Crystal	Symmetry	System	lab value	Method	Remark	Electron band mass [mₑ]
RbInS2	I-42d	at 1.5 GPa	-	LDA	-	0.29
ScN	P6₃/mmc	biaxial ε∥ = +0.75%, (0001) plane	-	optB88-vdW	-	0.37
In₄Te₂SeS	Pm	-	-	PBE+D3(BJ)	doubtful: the gap is so narrow that the bands may be inverted	0.07
LaScO₃	C2/m	biaxial ε∥ = -1%, (100) plane	-	PBEsol	-	1.00
W₂Se₃S	Cm	biaxial ε∥ = -1.5%, (100) plane	-	optB88-vdW	doubtful	0.52
TiO2	P3121	+1% uniaxial strain along [11-20], other dimensions held	unstrained TiO2 (anatase, I41/amd): electron mass = 1 m_e (smallest effective mass, slightly oxygen-deficient)	GFN1-xTB (tight binding)	-	2.01
SeO₂	Pmc2₁	biaxial ε∥ = +2%, (001) plane	-	PBE+D3(BJ)	doubtful	0.93
Mg₃ZnGe₂O₈	R3̄m	-	-	AM05	-	0.28